First-principles data

With r²SCAN+U, we obtain for Cl1 Cu1 Dy1 O6 Te2 in No. 14 an electrons per atom (filled shells, Dy 5d) of 1.1, a band centre from the valence band top (filled shells, Dy 5d) of -3.40 eV, an electrons per atom (filled shells, Cu 3d) of 9.2, a band centre from the valence band top (filled shells, Cu 3d) of -3.30 eV, an electrons per atom (filled shells, Te 5s) of 1.4 and a band centre from the valence band top (filled shells, Te 5s) of -8.24 eV.

Calculations on C$_{10}$H$_8$F$_3$NO$_3$S in No. 4 with r²SCAN+rVV10 yield an electrons per atom (filled shells, C 2p) of 2.6, a band centre from the valence band top (filled shells, C 2p) of -4.67 eV, an electrons per atom (filled shells, H 1s) of 0.7, a band centre from the valence band top (filled shells, H 1s) of -5.09 eV, an electrons per atom (filled shells, O 2p) of 4.6 and a band centre from the valence band top (filled shells, O 2p) of -3.54 eV.